{"compound": "negatively charged NV center in cubic SiC with Sn at both a side site and a back site, a strain of (+1.2%, +0.6%, 0%) and isotopic abundances of 4.9% ¹³C and 2.5% ²⁹Si", "method": "r2SCAN hyperfine tensors in a cluster-correlation expansion (single nuclei)", "Ramsey time T2* [µs]": 0.410}
{"compound": "NV⁻ center in diamond with 2.4% ¹³C under (+1.5, +1.5, 0)% strain", "method": "r2SCAN hyperfine tensors in a cluster-correlation expansion (single nuclei)", "Ramsey time T2* [µs]": 0.487}